Computed values

compound & symmetry & functional & formation enthalpy [eV atom⁻¹] \\
\hline
Ag3NaH4 & Pmmm, No. 47 & r²SCAN & 0.2 \\